Simulation summary

Within r²SCAN+rVV10, the etch step (*N)2(*NH)SiF + HF(g) → (*N)2SiF2···*NH2 (HF adding across the Si-N back bond (to *NH); biaxially strained by -4%) on β-Si$_3$N$_4$(0001) slab capped with 6.0 NH$_2$/nm² and 6.0 NH/nm² (1.38 nm² cell) (remark: charges from the smooth valence density) is found to have a total Bader charge of the gas-derived atoms at the transition state of -0.24 e and a net Bader charge on the atoms originating from the gas, with the products adsorbed of -0.37 e.
The etch step *AlF2 + HF(g) → *AlF2-F + H (on 1 N) (HF splitting its H-F bond) on AlN(0001), with three F for every four top Al atoms (1.00 nm² cell) was studied in r²SCAN+rVV10 (remark: the polar slab has an unscreened field; charges from the smooth valence density), where its total Bader charge of the gas-derived atoms at the transition state equals -0.14 e.